Computed values

formula & symmetry & theory & ΔHf [eV atom⁻¹] \\
\hline
Zr2MnGe2 & P4/mbm, #127 & r2SCAN meta-GGA & -0.70 \\
CaRu2Sn2B & P4/mmm, #123 & r2SCAN meta-GGA & -0.37 \\
Cs2HfTe3O12 & R-3m, #166 & r2SCAN meta-GGA & -1.80 \\
Cs3Ag2HP4O14 & P-1, #2 & r2SCAN meta-GGA & -1.99 \\
Ba3Ca4 & I4/mmm & r2SCAN meta-GGA & 0.02 \\
C18H14N2O2 & P-1 & r2SCAN+rVV10 & -0.03 \\
Gd3Si2O6Cl5 & C2/m, #12 & r2SCAN meta-GGA & -3.05 \\
Pd5Au6Zn & Cmmm, #65 & r2SCAN meta-GGA & -0.18 \\
Hf3TaNi2 & Fmm2, #42 & r2SCAN meta-GGA & -0.29 \\
Mg3InN & Pm-3m & r2SCAN meta-GGA & -0.43 \\
La4P3O4 & Amm2, #38 & r2SCAN meta-GGA & -2.77 \\
KCuZnS2 & Cmme, #67 & r2SCAN meta-GGA & -0.90 \\
YAsP4 & P21/m, #11 & r2SCAN meta-GGA & -0.63 \\
YCoSn3 & I4mm, #107 & r2SCAN meta-GGA & -0.25 \\
Ba3SrNi & Cc, #9 & r2SCAN+rVV10 & 0.03 \\
Rb2PbSi3O9 & P63/m & r2SCAN meta-GGA & -2.48 \\
Sc4Rh2Cu & R-3m, #166 & r2SCAN meta-GGA & -0.66 \\
(NH4)2PdBr6 & Fm-3m, #225 & r2SCAN+rVV10 & -0.53 \\
LuFePoO6 & P-31c, #163 & r2SCAN+U & -1.91 \\
NiPdBi2 & P-3m1, #164 & r2SCAN meta-GGA & -0.13 \\
Sr2AgAu6Ga & C2/m, #12 & r2SCAN meta-GGA & -0.48 \\
CaZnAl & Imm2, #44 & r2SCAN meta-GGA & -0.34 \\
Mo2TeSeS2 & P3m1, #156 & r2SCAN+rVV10 & -0.70 \\
Pd3CuAu2 & Cmmm, #65 & r2SCAN meta-GGA & -0.09 \\